Calculated properties

| crystal | space group | system | functional | remark | result |
|---|---|---|---|---|---|
| Gd2Ni8SiGe | Immm | - | PBEsol | - | magnetic moment per atom 1.18 μB/atom |
| Tl3CoCl5 | I4/mcm | neutral Tl interstitial, 36-atom cell | r2SCAN | - | net spin magnetic moment per cell 11 Bohr magnetons; largest local magnetic moment (spin contribution) 2.429 Bohr magnetons |
| Hf<sub>2</sub>Ni<sub>2</sub>Zn<sub>3</sub> | C2/m | (100) surface, 4.1 Å slab | PBEsol | - | DOS near E<sub>F</sub> (about ±0.2 eV) 0.920 states/eV per atom |
| Ba2BiNbO6 | C2/m | - | HISS | doubtful | hole effective mass (harmonic mean over directions) 0.386 m₀ |
| MgAu<sub>3</sub>Cu | C2/c | - | TASK | - | DOS near E<sub>F</sub> (about ±0.4 eV) 0.262 states/eV per atom |
| HfTiS2Se2 | P2/m | - | LDA (VWN) | - | DOS near E<sub>F</sub> (about ±0.2 eV) 0.157 states/eV per atom |
| Mn5B2Ge | I4/mcm | - | SCAN+rVV10 | - | magnetic moment per atom 1.31 μB/atom |
| WMoS<sub>3</sub>Se | P2/m | ultrathin sheet, 2-layer-thick film | HSE06+D3 | - | electron affinity χ 4.13 eV |